DFT results

Crystal	System	Functional	Remark	Result
a-Ga-Zn-O (cation ratio Ga:Zn = 1:5)	Zn atom (bonded to 4 O; 3.75 Å from the defect) at interstitial H (charge -1; as a hydroxyl; nearest metals Zn at 2.3 Å, Zn at 2.3 Å, Zn at 2.4 Å, Zn at 2.4 Å and Zn at 2.5 Å)	HSE06 on r²SCAN geometries	such values missed their lab check; a learned potential made the glass; it may ionize in a larger cell; metals trap two of the electrons, and in HSE06 such forms are almost never as stable as charge +1; includes a lasting rearrangement of the glass; the sign means little, as η is near 1	C_Q (e²qQ/h) of ⁶⁷Zn 9.0 MHz
the aqueous cleavage of the Si-O bond of Si(OH)F2-OSi(OH)3 (a cluster model of SiO2) by F⁻ with NH4⁺	3 further explicit waters, etchant at 1 mol/L, its parts already together, associative path	LC-ωPBE-D3(BJ)/SMD//B3LYP-D4	this method missed its lab check	Gibbs free energy of association of the separated reactants into the reactant complex at 25 °C -2.4 kJ mol⁻¹; ΔG_TS1 relative to the sum of the isolated reactants (Si–F bond making, T = 25 °C) 21.1 kJ mol⁻¹; free energy of intermediate 1 (adduct) at 25 °C with respect to the separated reactants -22.0 kJ mol⁻¹; G_rel(TS2) at 25 °C (Si–O bond making, isolated reactants = 0) 18.6 kJ mol⁻¹; ΔG(IM2) relative to isolated reactants (adduct, T = 25 °C) 7.9 kJ mol⁻¹; Gibbs free energy of TS3 (3 H transfers) relative to the separated reactants at 25 °C 38.7 kJ mol⁻¹
reaction N2H4* → 2 NH2* on Ru(10-15) precovered with 1.2 chd per nm²	1.69 nm² cell, chd: 1,3-cyclohexadiene	harmonic transition-state theory on RPBE//rev-vdW-DF2	any barrier to entering the layer is left out	log10 γ (reaction probability per gas-phase collision with the surface, no blocking by the layer, 300 °C) 0.0
gas-phase protolysis of the scandium complex Sc(N(CH3)2)3 by CH3OH to give Sc(N(CH3)2)2(CH3O) + HN(CH3)2	-	ωB97X-D3(BJ)	-	ΔSr(T = 298 K, P = 1 bar) 23.3 J/(mol K); zero-point energy correction to the reaction enthalpy 3.3 kJ mol⁻¹